Simulation summary

- a CuInP2S6-type monolayer of CuInP2S6, at +2% biaxial strain, in a form with the mobile ion in the middle plane, moved towards the phosphorus, on the polar form's lattice: r2SCAN (remark: not checked against measurements) energy difference ΔE vs. the polar structure 329.19 meV per 10-atom cell